formula  case  functional  remark  energy relative to the wurtzite-type (B4) structure [meV per formula unit]
ZnO:Li (layered hexagonal, planarity enforced, Li = 8.33% of cations, compensating V_O = 4.17% of O sites)  stress-free, one quasi-random Zn44Li4O46 cell  r²SCAN  not checked against measurements  87.6
Mg/Sn co-doped rocksalt GaN with 25% Mg and 25% Sn on the cation sites  stress-free, one quasi-random Ga24Mg12Sn12N48 cell  HSE06 on r²SCAN+rVV10 geometries  the same calculation in r2SCAN+rVV10 missed its lab check  461.4
layered hexagonal (held flat) Zn0.67Mg0.33O with Al on 8.33% of the cation sites and compensating vacancies on 4.17% of the cation sites  stress-free, one quasi-random Zn26Mg16Al4O48 cell  PBEsol  not checked against measurements  13.6
layered hexagonal (held flat) AlN with Mg on 12.5% of the cation sites and Hf on 12.5% of the cation sites, with the dopants confined to every second basal plane  stress-free, Al36Mg6Hf6N48 cell  PBEsol  not checked against measurements  107.2
Be/Hf co-doped rocksalt GaN with 25% Be and 25% Hf on the cation sites  stress-free, one quasi-random Ga24Be12Hf12N48 cell  r²SCAN+rVV10  this method missed its lab check  407.0
Ca/Ti co-doped rocksalt Al0.67Sc0.33N with 8.33% Ca and 8.33% Ti on the cation sites  stress-free, one quasi-random Al24Sc16Ti4Ca4N48 cell  HSE06 on r²SCAN+rVV10 geometries  the same calculation in r2SCAN+rVV10 missed its lab check  71.8
layered hexagonal phase of ZnO with cerium on 4.17% of the cation sites and a compensating cation-vacancy concentration of 4.17% of those sites, constrained to stay flat  stress-free, one quasi-random Zn44Ce2O48 cell  PBEsol  not checked against measurements  124.9
layered hexagonal Al0.75Sc0.25N co-doped with 4.17 cat% Mg and 4.17 cat% Hf, held flat  stress-free, one quasi-random Al32Sc12Hf2Mg2N48 cell  LDA  not checked against measurements  38.2
rock salt AlN with Ti on 2.08% of the cation sites and C on 2.08% of the anion sites  stress-free, one quasi-random Al47TiCN47 cell  HSE06 on r²SCAN+rVV10 geometries  the same calculation in r2SCAN+rVV10 missed its lab check  282.0
layered hexagonal (held flat) AlN with Fe on 8.33% of the cation sites  stress-free, one quasi-random Al44Fe4N48 cell  PBEsol  not checked against measurements  160.2
zinc blende AlN with B on 8.33% of the cation sites and Gd on 8.33% of the cation sites  stress-free, one quasi-random Al40B4Gd4N48 cell  r²SCAN+rVV10  not checked against measurements  50.3
zinc blende BeO with Mg on 16.7% of the cation sites  stress-free, one quasi-random Be40Mg8O48 cell  PBEsol  not checked against measurements  30.6